Simulation summary

Formula; Symmetry; Functional; Remark; Energy of mixing from VW and VFe in the Pm-3m structure [meV/atom]
V4Fe3W; Im-3m; SCAN; doubtful: it includes the strain energy of another functional's geometry; 25.18